Q: What does DFT-r2SCAN give for Al$_6$ThNdLa [P6mm]?
A: The energy of formation is -0.51 eV per atom.

Q: What does DFT-r2SCAN give for NiYLu [Pnma]?
A: The density is 7.97 g/cm³, the energy above competing phases is 25 meV/atom, the cohesive energy is 4.64 eV/atom and the states at Fermi level is 0.95 per eV per atom.

Q: What does DFT-PBE give for CuZnTe2 [Pmc21]?
A: The theoretical band gap is 0.00 eV.

Task: estimate the PBE-D4 result for chabazite-type SiO$_2$ at 1.5 bar and 385 K (pure xenon gas).
Answer: heat of adsorption 33.1 kJ/mol and barrier through the crystal 13.7 RT